Calculated properties

Q: What does PBEsol + Landauer transport give for zinc at the Σ7 (111) twist grain boundary in fcc Cu (replacing Cu, 0.86 solute atoms per nm²) (remark: the same calculation in r2SCAN missed its lab check on pure metals' clean boundaries; the solute changed the boundary's structure; may not be converged)?
A: The specific resistance added to the clean boundary's is -0.008 fΩ m², the specific resistance is 0.0982 fΩ m², the mean electron reflection probability is 9.87 % and the Landauer conductance per area is 1.005 ×10¹⁵ S/m².

Q: What does rev-vdW-DF2 give for CCCH2CH2CH(O)CO* → CCCH2CH2CH(C)O* + O* on Ir(100) (remark: not checked against measurements)?
A: The reaction energy (each species adsorbed separately) is 0.10 eV.